DFT results

Within LAK on r2SCAN geometries, an O atom (neighbours Ga at 1.83 Å (which has 4 O), Zn at 1.88 Å (2 O), In at 2.14 Å (5 O); 2.95 Å from the defect) at an O vacancy holding one H (charge 0; as H on metal; the missing O was bonded to 2 In, 1 Ga and 1 Zn; nearest metals Zn at 1.7 Å, Ga at 1.9 Å, In at 2.3 Å, In at 2.6 Å and In at 3.9 Å) in amorphous InGaZnO4 of low density (5.24 g/cm³) (remark: not checked against measurements; a learned potential made the glass; this form is never the stable one in HSE06) is found to have an isotropic ¹⁷O hyperfine constant a_iso of -13.4 MHz, a smallest-magnitude principal component of the oxygen-17 hyperfine interaction of -6.9 MHz, an intermediate-magnitude principal value of the ¹⁷O hyperfine tensor of -7.1 MHz and a ¹⁷O hyperfine principal value (largest in magnitude) of -26.3 MHz.